Calculated properties

Q: What does DFT-r2SCAN give for Rb₂NaRhI₄Br₂ (space group C2/m)?
A: The ⟨ε∞⟩ is 3.651 and the isotropically averaged refractive index n(λ → ∞) is 1.911.

Task: estimate the DFT-PBEsol result for LiCa₂NS (space group P4/mmm) (remark: doubtful).
Answer: ⟨ε∞⟩ 6.223 and isotropically averaged refractive index n(λ → ∞) 2.495

Task: estimate the DFT-PBEsol result for Rb₃NbSeTe₃ (space group R3m) (+2.4% biaxial strain in the (0001) plane, other dimensions held) (remark: doubtful).
Answer: ⟨ε∞⟩ 4.905 and isotropically averaged refractive index n(λ → ∞) 2.215

Task: estimate the DFT-r2SCAN result for Ba₂La₄SO₇ (space group R3m).
Answer: ⟨ε∞⟩ 3.959, isotropically averaged refractive index n(λ → ∞) 1.990 and birefringence Δn (ne − no) 0.035

Task: estimate the DFT-r2SCAN result for Rb₃LaBr₆ (space group C2/m).
Answer: ⟨ε∞⟩ 2.576 and isotropically averaged refractive index n(λ → ∞) 1.605

Task: estimate the r2SCAN+D3(BJ)-ATM result for CuGaC₄P₄ (space group P4̄3m).
Answer: ⟨ε∞⟩ 3.477, isotropically averaged refractive index n(λ → ∞) 1.865 and birefringence Δn (ne − no) 0.000

Q: What does DFT-PBEsol give for BaSr3S4 (space group Cmmm)?
A: The ⟨ε∞⟩ is 4.907 and the isotropically averaged refractive index n(λ → ∞) is 2.215.

Q: What does EV93 give for K₂CaCl₄ (space group C2/m)?
A: The ⟨ε∞⟩ is 2.429 and the isotropically averaged refractive index n(λ → ∞) is 1.558.

Task: estimate the r2SCAN+D3(BJ) result for YScNb₂O₈ (space group P2).
Answer: ⟨ε∞⟩ 4.839 and isotropically averaged refractive index n(λ → ∞) 2.200

Task: estimate the DFT-r2SCAN result for Sr₂Ca₄TeSe₂S₃ (space group C2).
Answer: ⟨ε∞⟩ 4.878 and isotropically averaged refractive index n(λ → ∞) 2.209

Task: estimate the HLE16 result for cesium hexafluoroiodate(V) (CsIF₆) (space group R3̄).
Answer: ⟨ε∞⟩ 2.096, isotropically averaged refractive index n(λ → ∞) 1.448 and birefringence Δn (ne − no) 0.020

Q: What does DFT-PBEsol give for Mg3HgO4 (space group C2/m) (remark: doubtful)?
A: The ⟨ε∞⟩ is 4.712, the directionally averaged lattice thermal conductivity κL at room temperature is 3.815 W/(m·K), the Tr(κL)/3 at room temperature with zero isotopic mass variance is 3.845 W/(m·K) and the isotropically averaged refractive index n(λ → ∞) is 2.171.

Q: What does DFT-PBEsol give for ilmenite cadmium metastannate (-1.2% biaxial strain in the (10-10) plane) (remark: doubtful)?
A: The ⟨ε∞⟩ is 4.973 and the isotropically averaged refractive index n(λ → ∞) is 2.230.

Task: estimate the r2SCAN+D3(BJ) result for RbBiO2 (space group C2/c).
Answer: ⟨ε∞⟩ 3.817 and isotropically averaged refractive index n(λ → ∞) 1.954

Q: What does r2SCAN+D4 give for LaInF₆ (space group Fm3̄m)?
A: The ⟨ε∞⟩ is 1.960, the isotropically averaged refractive index n(λ → ∞) is 1.400 and the birefringence Δn (ne − no) is 0.000.

Q: What does DFT-PBEsol give for TlPF6 (space group R-3m)?
A: The ⟨ε∞⟩ is 2.271, the isotropically averaged refractive index n(λ → ∞) is 1.507, the birefringence Δn (ne − no) is 0.039 and the min. optical phonon freq. at Γ (imag. as negative) is 13.35 cm^-1.